Simulation summary

BiPd$_4$Pt$_4$ (100) surface (space group I4/mmm), 8.5 Å film by GGA-PBEsol -> surface energy 1.85 J/m²
In$_2$Te (010) surface (space group Cmcm), 6.5 Å film by r2SCAN meta-GGA -> surface energy 0.30 J/m²
Al$_4$Ta$_2$Zr (101) surface (space group I4/mmm), 8.4 Å film by GGA-PBEsol -> surface energy 2.11 J/m²
PbTe2 (space group Pnnm), (001) surface, 9.5 Å film by HISS+SOC (remark: doubtful: it includes the strain energy of another functional's geometry) -> surface energy 0.13 J/m²
ordered PbS$_{0.2}$Te$_{0.8}$ (110) surface (space group C2/m), 8.5 Å film by GAM (remark: doubtful: it includes the strain energy of another functional's geometry) -> surface energy 0.18 J/m²
Al$_2$Au$_2$Sr (100) surface (space group P4/nmm), 6.7 Å film by WC (remark: doubtful: it includes the strain energy of another functional's geometry) -> surface energy 1.14 J/m²
Sn$_4$Au$_2$Pd (010) surface (space group C2/m), 6.3 Å film by GGA-PBEsol -> surface energy 0.86 J/m²
Zn$_3$PdY$_3$Ge$_2$ (10$\bar{1}$0) surface (space group P$\bar{6}$2m), 11.8 Å film by r²SCAN+D3(BJ) -> surface energy 1.66 J/m²
rutile (TiO$_2$), (001)-oriented surface, 7.4 Å film by DFT-LDA (remark: doubtful: it includes the strain energy of another functional's geometry) -> surface energy 2.14 J/m² [experimental value: TiO2 (rutile, P42/mnm): mean surface energy = 2.2 J/m² (anhydrous surface)]
BaRuIrAs2 (space group I-4m2), (100) surface, 6.1 Å film by GGA-PBEsol -> surface energy 1.37 J/m²
USiS (100) surface (space group P4/nmm), 3.7 Å film by r²SCAN+SOC (remark: doubtful: it includes the strain energy of another functional's geometry) -> surface energy 1.00 J/m²
Au$_4$Nb (001) surface (space group I4/mmm), 10.2 Å film by GGA-PBEsol -> surface energy 1.04 J/m²
ZnInNO (space group Pmc21), (010) surface, 17.4 Å film by HSE06 hybrid DFT -> surface energy 1.68 J/m²
In$_2$Ti$_2$N (10$\bar{1}$1) surface (space group R$\bar{3}$m), 8.1 Å film by HISS (remark: doubtful: it includes the strain energy of another functional's geometry) -> surface energy 1.69 J/m²
double perovskite CoFeLa$_2$O$_6$ (11$\bar{2}$0) surface (space group R$\bar{3}$), 8.2 Å film by PET-OMat-S+D3(BJ) (machine-learned potential) -> surface energy 1.31 J/m²
Al$_2$PN (010) surface (space group Cm), 15.6 Å film by PBEsol+D3 (remark: doubtful: it includes the strain energy of another functional's geometry) -> surface energy 1.38 J/m²
RuNiLaGe$_2$ (100) surface (space group I$\bar{4}$m2), 6.1 Å film by optB88-vdW (remark: doubtful: it includes the strain energy of another functional's geometry) -> surface energy 1.61 J/m²
Al$_2$CuNi$_3$ (101) surface (space group P4/mmm), 8.2 Å film by HSE06 hybrid DFT (remark: doubtful: it includes the strain energy of another functional's geometry) -> surface energy 2.20 J/m²
PtCuSb (110) surface (space group Cmce), 9.8 Å film by HSE06 hybrid DFT (remark: doubtful: it includes the strain energy of another functional's geometry) -> surface energy 1.00 J/m²
MoW$_8$Nb$_2$ (001) surface (space group C2/m), 20.5 Å film by r²SCAN+SOC (remark: doubtful: it includes the strain energy of another functional's geometry) -> surface energy 3.76 J/m²
AlZn$_3$V$_3$ (0001) surface (space group P6$_3$/m), 10.9 Å film by GAM (remark: doubtful: it includes the strain energy of another functional's geometry) -> surface energy 2.03 J/m²
HgAg$_2$SiSe$_3$Te (010) surface (space group Cm), 4.2 Å film by HISS+SOC (remark: doubtful: it includes the strain energy of another functional's geometry) -> surface energy 0.28 J/m²
GaSc$_5$Te$_4$ (100) surface (space group I4/m), 9.1 Å film by r2SCAN meta-GGA -> surface energy 0.87 J/m²
GaAg$_8$ (100) surface (space group I4/mmm), 8.5 Å film by HSE06 hybrid DFT (remark: doubtful: it includes the strain energy of another functional's geometry) -> surface energy 0.92 J/m²
CuLi$_5$O$_4$ (100) surface (space group P$\bar{1}$), 9.9 Å film by r2SCAN meta-GGA -> surface energy 0.66 J/m²
Ti$_2$NAs (11$\bar{2}$0) surface (space group R3m), 9.4 Å film by r²SCAN+D3(BJ) -> surface energy 2.31 J/m²
CdMgSSe (100) surface (space group Pmn2$_1$), 10.4 Å film by SevenNet-l3i5 (machine-learned potential) -> surface energy 0.36 J/m²
Mg2STe (space group I-42d), (110) surface, 10.7 Å film by r2SCAN meta-GGA -> surface energy 0.50 J/m²
Hg$_2$Cd$_2$MgS$_5$ (100) surface (space group Imm2), 8.2 Å film by HSEsol (remark: doubtful: it includes the strain energy of another functional's geometry) -> surface energy 0.40 J/m²
Al$_2$Pt$_2$MgCa (10$\bar{1}$0) surface (space group P$\bar{3}$m1), 11.4 Å film by MS-B86bl (remark: doubtful: it includes the strain energy of another functional's geometry) -> surface energy 1.67 J/m²
Y$_8$MgS$_4$ (101) surface (space group I4/m), 7.3 Å film by PET-OMAD-S (machine-learned potential) -> surface energy 1.06 J/m²
cubic ZrCaF$_6$ (110) surface, 12.0 Å film by r2SCAN meta-GGA -> surface energy 0.58 J/m²